DFT results

According to rev-vdW-DF2, the decomposition of surface-bound BBB to surface-bound B2 and boron adatom on Ir(211) (remark: the saddle has no imaginary mode on a rigid slab; the surface itself rearranges; the barrier may be too low, as DFT didn't follow the whole path) has a B–B distance at the transition state (breaking bond) of 2.70 Å, a net charge on the adsorbate at the saddle point (Bader partitioning) of 0.99 e and a ΔZPE‡ (forward) of -0.02 eV. At the rev-vdW-DF2 level, the reaction BBB* → B2* + B* on Al/Ir-terminated IrAl(110) shows a B–B distance at the transition state (breaking bond) of 2.28 Å, a magnitude of the imaginary vibrational wavenumber at the saddle point, slab kept rigid of 178 1/cm, a net charge on the adsorbate at the saddle point (Bader partitioning) of -0.58 e and a ΔZPE‡ (forward) of -0.04 eV. According to rev-vdW-DF2, B atom transfer from adsorbed BBB to the Al-terminated θ-CuAl2(001) surface, leaving B2* (remark: the saddle has no imaginary mode on a rigid slab) has a B–B distance at the transition state (breaking bond) of 2.65 Å, a net charge on the adsorbate at the saddle point (Bader partitioning) of -4.72 e and a ΔZPE‡ (forward) of -0.04 eV. According to rev-vdW-DF2, B2* → 2 B* on the Si-terminated (111) surface of NiSi2 has a B–B distance at the transition state (breaking bond) of 2.39 Å, a magnitude of the imaginary vibrational wavenumber at the saddle point, slab kept rigid of 209 1/cm, a net charge on the adsorbate at the saddle point (Bader partitioning) of -1.82 e and a ΔZPE‡ (forward) of -0.05 eV. According to rev-vdW-DF2, the reaction BBB* → B2* + B* on Mo(321) has a B–B distance at the transition state (breaking bond) of 2.39 Å, a magnitude of the imaginary vibrational wavenumber at the saddle point, slab kept rigid of 182 1/cm, a net charge on the adsorbate at the saddle point (Bader partitioning) of -1.73 e and a ΔZPE‡ (forward) of -0.07 eV. At the rev-vdW-DF2 level, B2(a) → 2 B(a) over Ru(10-15) shows a B–B distance at the transition state (breaking bond) of 1.90 Å, a magnitude of the imaginary vibrational wavenumber at the saddle point, slab kept rigid of 219 1/cm, a net charge on the adsorbate at the saddle point (Bader partitioning) of -0.24 e and a ΔZPE‡ (forward) of -0.06 eV. At the rev-vdW-DF2 level, B atom transfer from adsorbed BBB to the Si-terminated NbSi2(10-12) surface, leaving B2* (remark: the saddle has no imaginary mode on a rigid slab; the surface itself rearranges) shows a B–B distance at the transition state (breaking bond) of 2.65 Å, a net charge on the adsorbate at the saddle point (Bader partitioning) of -3.13 e and a ΔZPE‡ (forward) of -0.01 eV.